{"compound": "HfSSe", "space_group": "C2/m", "system": "+2.4% shear strain between [010] and [100]", "method": "PBE+D3(BJ)", "average nearest-neighbor distance [Å]": 2.582, "shortest Hf nearest-neighbour distance [Å]": 2.543, "longest center-to-vertex distance in the Hf coordination polyhedron [Å]": 2.666}
{"compound": "ordered W0.5Mo0.5N", "space_group": "Imm2", "system": "+1% uniaxial strain along [100], other dimensions held", "method": "r2SCAN meta-GGA", "average nearest-neighbor distance [Å]": 2.169, "shortest Mo nearest-neighbour distance [Å]": 2.169, "longest center-to-vertex distance in the Mo coordination polyhedron [Å]": 2.222}
{"compound": "NbSSe", "system": "sheet", "method": "DFT (PBE)", "average nearest-neighbor distance [Å]": 2.526, "thickness excluding van der Waals radii [Å]": 3.200, "a-axis lattice constant [Å]": 3.435, "average Nb-site bond length (6 nearest neighbors) [Å]": 2.549}
{"compound": "TaLuS2Se2", "system": "atomically thin sheet, +1% biaxial strain in its plane", "method": "DFT (PBEsol)", "average nearest-neighbor distance [Å]": 2.516, "thickness excluding van der Waals radii [Å]": 3.024, "shortest Se nearest-neighbour distance [Å]": 2.569, "longest center-to-vertex distance in the Se coordination polyhedron [Å]": 2.779}
{"compound": "cubic barium titanate", "system": "+1.5% uniaxial strain along [110], other dimensions held", "method": "DFT (PBEsol)", "average nearest-neighbor distance [Å]": 2.162, "shortest O nearest-neighbour distance [Å]": 1.991, "longest center-to-vertex distance in the O coordination polyhedron [Å]": 2.006}
{"compound": "HfSnTe4", "system": "sheet", "method": "DFT (PBEsol)", "average nearest-neighbor distance [Å]": 2.873, "thickness excluding van der Waals radii [Å]": 3.536, "a-axis lattice constant [Å]": 3.908, "b lattice parameter [Å]": 7.121, "average Te-site bond length (3 nearest neighbors) [Å]": 2.912}
{"compound": "AlSc6YN8", "space_group": "Pmm2", "system": "+1.5% shear strain between [001] and [100]", "method": "DFT (PBE)", "average nearest-neighbor distance [Å]": 2.208, "shortest Y nearest-neighbour distance [Å]": 2.281, "longest center-to-vertex distance in the Y coordination polyhedron [Å]": 2.376}
{"compound": "PdBr2", "space_group": "C2/c", "system": "+3.6% shear strain between [001] and [010]", "method": "PBE+D3(BJ)", "average nearest-neighbor distance [Å]": 2.452, "shortest Pd nearest-neighbour distance [Å]": 2.452, "longest center-to-vertex distance in the Pd coordination polyhedron [Å]": 2.457}
{"compound": "GaSc2YN4", "space_group": "R-3m", "system": "on the lattice of YSc2InN4", "method": "r2SCAN meta-GGA", "average nearest-neighbor distance [Å]": 2.306, "average Ga-site bond length (6 nearest neighbors) [Å]": 2.258}
{"compound": "Al3Co4Si", "space_group": "R3", "system": "+1.6% biaxial strain in the (0001) plane, other dimensions held", "method": "DFT (PBE)", "average nearest-neighbor distance [Å]": 2.359, "shortest Al nearest-neighbour distance [Å]": 2.412, "longest center-to-vertex distance in the Al coordination polyhedron [Å]": 2.890}
{"compound": "Hg4Zn4S3Te5", "space_group": "P3m1", "system": "+3.6% uniaxial strain along [1-100], other dimensions held", "method": "DFT (PBEsol)", "average nearest-neighbor distance [Å]": 2.573, "shortest Hg nearest-neighbour distance [Å]": 2.535, "longest center-to-vertex distance in the Hg coordination polyhedron [Å]": 2.826}
{"compound": "NbMoS3Se", "system": "sheet, +1% biaxial strain in its plane", "method": "DFT (PBEsol)", "average nearest-neighbor distance [Å]": 2.437, "thickness excluding van der Waals radii [Å]": 3.236, "shortest Mo nearest-neighbour distance [Å]": 2.404, "longest center-to-vertex distance in the Mo coordination polyhedron [Å]": 2.545}
{"compound": "TlCr2", "space_group": "I4/mmm", "system": "+3% biaxial strain in the (001) plane, other dimensions held", "method": "DFT (PBEsol)", "average nearest-neighbor distance [Å]": 2.589, "shortest Cr nearest-neighbour distance [Å]": 2.434, "longest center-to-vertex distance in the Cr coordination polyhedron [Å]": 2.434}
{"compound": "InAlSc6N8", "space_group": "P2/m", "system": "+1% uniaxial strain along [010], other dimensions held", "method": "DFT (PBE)", "average nearest-neighbor distance [Å]": 2.215, "shortest In nearest-neighbour distance [Å]": 2.271, "longest center-to-vertex distance in the In coordination polyhedron [Å]": 2.305}
{"compound": "FeNi2ZnAl2", "space_group": "Pm", "system": "+2% uniaxial strain along [001], other dimensions held", "method": "DFT (PBE)", "average nearest-neighbor distance [Å]": 2.482, "shortest Al nearest-neighbour distance [Å]": 2.442, "longest center-to-vertex distance in the Al coordination polyhedron [Å]": 2.983}
{"compound": "PbZnSSe", "space_group": "P3m1", "system": "on the lattice of CdZnSSe", "method": "DFT (PBE)", "average nearest-neighbor distance [Å]": 2.399, "average Pb-site bond length (4 nearest neighbors) [Å]": 2.717}
{"compound": "GeSi2C3", "space_group": "P3m1", "system": "on the lattice of SnSi2C3", "method": "DFT (PBE)", "average nearest-neighbor distance [Å]": 1.982, "average Ge-site bond length (4 nearest neighbors) [Å]": 2.044}
{"compound": "NiPt2PdSi4", "space_group": "Pm", "system": "+1.5% shear strain between [001] and [100]", "method": "r2SCAN meta-GGA", "average nearest-neighbor distance [Å]": 2.366, "shortest Pd nearest-neighbour distance [Å]": 2.333, "longest center-to-vertex distance in the Pd coordination polyhedron [Å]": 2.862}
{"compound": "HfMgSi2O7", "space_group": "C2", "system": "+2.4% biaxial strain in the (010) plane, other dimensions held", "method": "DFT (PBE)", "average nearest-neighbor distance [Å]": 1.734, "shortest Hf nearest-neighbour distance [Å]": 2.056, "longest center-to-vertex distance in the Hf coordination polyhedron [Å]": 2.179}
{"compound": "Li3Co2VO6", "space_group": "C2/m", "system": "-3% uniaxial strain along [010], other dimensions held", "method": "DFT (PBEsol)", "average nearest-neighbor distance [Å]": 1.950, "shortest V nearest-neighbour distance [Å]": 1.961, "longest center-to-vertex distance in the V coordination polyhedron [Å]": 1.973}
{"compound": "niobium pentoxide", "space_group": "Cmmm", "system": "+2.4% uniaxial strain along [100], other dimensions held", "method": "DFT (PBE)", "average nearest-neighbor distance [Å]": 1.960, "shortest Nb nearest-neighbour distance [Å]": 1.925, "longest center-to-vertex distance in the Nb coordination polyhedron [Å]": 2.247}
{"compound": "SnGeSeTe", "space_group": "Pmn21", "system": "+2% uniaxial strain along [001], other dimensions held", "method": "rev-vdW-DF2", "average nearest-neighbor distance [Å]": 2.768, "shortest Sn nearest-neighbour distance [Å]": 2.764, "longest center-to-vertex distance in the Sn coordination polyhedron [Å]": 2.846}
{"compound": "α-lithium iron phosphate", "system": "+1.5% uniaxial strain along [100], other dimensions held", "method": "DFT (PBEsol)", "remark": "not the ground state", "average nearest-neighbor distance [Å]": 1.698, "shortest P nearest-neighbour distance [Å]": 1.534, "longest center-to-vertex distance in the P coordination polyhedron [Å]": 1.570}
{"compound": "Pt2Ge", "space_group": "Pnma", "system": "on the lattice of Co2Ge", "method": "DFT (PBE)", "average nearest-neighbor distance [Å]": 2.354, "average Pt-site bond length (13 nearest neighbors) [Å]": 2.599}
{"compound": "tin(II) iodide", "space_group": "R-3m", "system": "on the lattice of PbI2", "method": "rVV10", "average nearest-neighbor distance [Å]": 3.252, "average Sn-site bond length (6 nearest neighbors) [Å]": 3.252}
{"compound": "Pt2Co3Mn3", "space_group": "P4mm", "system": "+2.4% uniaxial strain along [110], other dimensions held", "method": "DFT (PBE)", "remark": "not the ground state", "average nearest-neighbor distance [Å]": 2.586, "shortest Mn nearest-neighbour distance [Å]": 2.604, "longest center-to-vertex distance in the Mn coordination polyhedron [Å]": 2.849}
{"compound": "In2PSb", "space_group": "R3m", "system": "+2% biaxial strain in the (0001) plane, other dimensions held", "method": "DFT (PBE)", "average nearest-neighbor distance [Å]": 2.688, "shortest Sb nearest-neighbour distance [Å]": 2.830, "longest center-to-vertex distance in the Sb coordination polyhedron [Å]": 2.889}
{"compound": "yttrium platinum bismuthide", "space_group": "F-43m", "system": "-4.5% biaxial strain in the (111) plane, other dimensions held", "method": "DFT (PBEsol)", "average nearest-neighbor distance [Å]": 2.774, "shortest Y nearest-neighbour distance [Å]": 2.775, "longest center-to-vertex distance in the Y coordination polyhedron [Å]": 2.848}
{"compound": "In4CN3", "space_group": "Pm-3m", "system": "on the lattice of Zr4CN3", "method": "DFT (PBEsol)", "average nearest-neighbor distance [Å]": 2.292, "average In-site bond length (6 nearest neighbors) [Å]": 2.292}
{"compound": "orthorhombic SRO", "system": "+1.5% shear strain between [010] and [001]", "method": "DFT (PBEsol)", "average nearest-neighbor distance [Å]": 2.081, "shortest Ru nearest-neighbour distance [Å]": 1.982, "longest center-to-vertex distance in the Ru coordination polyhedron [Å]": 1.987}
{"compound": "HfNbN2", "space_group": "P4/mmm", "system": "on the lattice of HfZrN2", "method": "DFT (PBEsol)", "average nearest-neighbor distance [Å]": 2.260, "average Nb-site bond length (6 nearest neighbors) [Å]": 2.261}
{"compound": "ordered Sc0.75In0.25N", "space_group": "R-3m", "system": "-4.5% uniaxial strain along [0001], other dimensions held", "method": "DFT (PBEsol)", "average nearest-neighbor distance [Å]": 2.214, "shortest N nearest-neighbour distance [Å]": 2.194, "longest center-to-vertex distance in the N coordination polyhedron [Å]": 2.269}